Computed values

Q: What does r2SCAN+rVV10 give for the reaction O-H* + O-Al(iBu)2* → (O)2Al(iBu)* + isobutane (later ligand exchange; following O-H* + Al(iBu)3 → O-Al(iBu)2* + isobutane; the grafted Al is bonded to one O and one OH of the surface) on hydroxylated α-Al2O3(0001), with 15.3 bridging OH per nm² (1.37 nm² cell)?
A: The ZPVE correction to the barrier is -0.13 eV and the ΔZPE (reactants → separated products) is 0.00 eV.

Q: What does rev-vdW-DF2 give for the reaction CHOH* → CH* + OH* on Si/Ti-terminated C54-TiSi2(131) (axes a < b < c)?
A: The d(C–O) at the transition state for the bond being cleaved is 1.79 Å, the TS imaginary mode frequency with a frozen slab (absolute value) is 469 1/cm, the Q_ads^TS (Bader, net) is -1.40 e and the ZPE(TS) − ZPE(reactant state) is -0.06 eV.

Q: What does r²SCAN give for cubic BN (F-43m) with a 3.12% C fraction on the N sublattice (2.7×10²¹ cm⁻³) (periodic array of neutral dopants, at the undoped r2SCAN lattice, site symmetry -43m, no spin-orbit coupling) (remark: the same calculation in HSE06 missed its lab check; another form is close in energy, and other methods may prefer it)?
A: The hole effective mass from the plasma frequency is 0.782 m_e and the unscreened free-carrier plasma energy is 2.17 eV.

Task: estimate the PBEsol result for a single Cu atom adsorbed on monolayer 1T-HfSe2 (remark: the same calculation in r2SCAN+rVV10 missed its lab check on barriers).
Answer: lowest hopping diffusion barrier 0.688 eV